First-principles data

* SiC (silicon carbide) [F4̄3m, no. 216], negative Frank partial dislocation, b = 1/3⟨111⟩, line direction ⟨110⟩, stacking fault on (111), lowest-energy core structure found, dislocation dipole array with core separation 13 Å: r2SCAN (remark: not checked against measurements; the cell has little or no gap, so it may not be converged) minimum Si-C bond length in the C core 1.80 angstrom, maximum Si–C bond length at the C core 2.04 angstrom, shortest C–C bond in the C dislocation core 1.52 angstrom, length of the most extended carbon–carbon bond at the carbon core 1.75 angstrom